Simulation summary

When Y at a substitutional site (Y_{Ge}) in germanium-I (at the measured lattice, charge 0, spin 1/2, about C3v symmetry, nucleus: Ge with 4 Ge at 2.45 to 2.48 Å, 4.35 Å from the atom with the most spin, mean of 3 alike) is calculated with HSE06 hybrid DFT (remark: this charge is never the stable one; probably depends on the cell's size; sensitive to the k-mesh), the net spin within the atom's Voronoi cell is 0.027 electrons, the s-orbital spin population in the atom's PAW sphere is 0.002 electrons and the p contribution to the site's PAW-sphere spin magnetisation is 0.015 electrons.

We ran DD-r²SCAN on Al on Y's site next to interstitial O in cubic Y2O3 (Ia-3) (in its lowest form at each charge) (remark: not checked against measurements) and found that its E(2+/0) - E_VBM is 1.58 eV, its pressure coefficient of the (+2/0) transition level relative to the valence band maximum is -11 meV/GPa and its linear pressure coefficient of E_CBM − ε(+2/0) is 40 meV/GPa.

When CHOH adsorbed on Mo(110) precovered with 1.1 PhMe per nm² (1.75 nm² cell) is calculated with rev-vdW-DF2 (remark: this method missed its lab check on clean surfaces; an adsorbed state may be short-lived; the clean surface's cell may differ in width), the change in adsorbate binding energy from the clean surface (positive = weakened, negative = strengthened) is 0.12 eV.

When the reaction GeH3(g) + H* → GeH4(g) (abstraction by a radical) at a surface Sn atom next to Ge on Ge(001)-(2×1)-H surface (2.56 nm² slab cell) is calculated with RPBE//r²SCAN+rVV10 (remark: not checked against measurements), the energy change on going from the separated reactants to the separated products is -0.99 eV, the reaction energy to the adsorbed product state, referenced to the separated reactants, before desorption is -0.88 eV and the energy of desorption of the gaseous product is -0.11 eV.

When a Mo-for-Si substitution (Mo_{Si}) in 4H-silicon carbide (4H polytype, charge -1, spin 3/2, on the quasi-cubic site of Si, about Cs symmetry, nucleus: Si with 4 C at 1.84 to 1.90 Å, 3.09 Å from the atom with the most spin, mean of 2 alike) is calculated with HSE06 hybrid DFT, the net spin within the atom's Voronoi cell is 0.063 electrons, the s-orbital spin population in the atom's PAW sphere is 0.007 electrons, the p contribution to the site's PAW-sphere spin magnetisation is 0.010 electrons and the atomic d spin population ρd (PAW sphere) is 0.011 electrons.

We ran PBEsol ΔSCF on r²SCAN geometries on Sr on Zr's site next to a vacancy of O in monoclinic ZrO2 (P21/c) (charge 0, on the O site with 3 Zr at 2.05 to 2.16 Å, atom: O with 2 Zr at 1.96 to 2.07 Å and 1 Sr at 2.28 Å, 2.3 Å from the defect) (remark: such values missed their lab check) and found that its O 1s BE shift referenced to the same crystallographic site in the pristine host is -0.56 eV and its O 1s core-level binding energy shift relative to the average over O sites in the perfect crystal is -0.78 eV.

When gaseous SeO2(OH)2 (name: dihydroxodioxoselenium) is calculated with G0W0@ωB97X-D3(BJ)//ωB97X-D3(BJ), the binding energy of the occupied level numbered 7 from the HOMO, degenerate sets counted once is 16.4 eV, the binding energy of the occupied level numbered 8 from the HOMO, degenerate sets counted once is 17.1 eV, the binding energy of the occupied level numbered 9 from the HOMO, degenerate sets counted once is 18.1 eV and the binding energy of the occupied level numbered 10 from the HOMO, degenerate sets counted once is 19.9 eV.

When substitutional Zn on the Ta site in amorphous Ni50Ta50 (mean across local environments, one per site) is calculated with RPBE on r²SCAN geometries (remark: not checked against measurements; a learned potential made the glass; only 2 sites gave a value; sites were chosen for an easy hop of the host's atom), the solute–vacancy binding energy for an adjacent Ta vacancy (positive = attraction) is -0.02 eV and the Em into a neighbouring V_Ta is 0.20 eV.

We ran B2GP-PLYP-D3(BJ)//ωB97X-D3(BJ) on gaseous Mo(PH3) (name: (phosphine)molybdenum) (remark: not checked against measurements; a species has a lower, rearranged form) and found that its adiabatic electron affinity (anion is a weakly bound complex of fragments) is 0.45 eV.

When a complex of a Ta-for-Hf substitution and a Zr-for-Hf substitution (Ta_{Hf}–Zr_{Hf}) in monoclinic hafnium oxide (charge -1, spin 1, about C1 symmetry, nucleus: Zr with 7 O at 2.06 to 2.29 Å, part of the defect, 3.33 Å from the atom with the most spin) is calculated with HSE06 hybrid DFT, the net spin within the atom's Voronoi cell is 0.062 electrons, the s-orbital spin population in the atom's PAW sphere is 0.004 electrons and the atomic d spin population ρd (PAW sphere) is 0.045 electrons.

When rutile SnO2(110) hydroxylated with 4.7 terminal + 4.7 bridging OH nm⁻², with 7.0 OH nm⁻² exchanged for Br (lateral cell area of 1.29 nm²) is calculated with r²SCAN+rVV10 (remark: sensitive to the slab's thickness), the number of back bonds broken in the simulation cell is 0.

We ran HSE06 hybrid DFT on a complex of a C-for-O substitution and the O vacancy (C_{O}–V_{O}) in α-alumina (total magnetic moment 1 μB for q = -1 and 0 μB for q = -2, metastable configuration at q = -1) (remark: such energies were too low in their lab check) and found that its vertical emission energy for recombination of a conduction band electron with the defect in charge state -1 is 1.89 eV, its optical ionization energy (vertical) for electron detrapping from charge -2 is 4.58 eV, its photon energy of vertical emission on hole capture at charge -2, if radiative is 3.53 eV and its Franck-Condon photoionization energy for hole release from charge -1 is 6.22 eV.